Computed values

r2SCAN run on YPtSn2 (space group P4/nmm) finished: ρ × λ (worst axis) = 393 ×10⁻¹⁶ Ω m²
r2SCAN run on La2NiGa3 (space group Cm) finished: ρ × λ (worst axis) = 23.1 ×10⁻¹⁶ Ω m²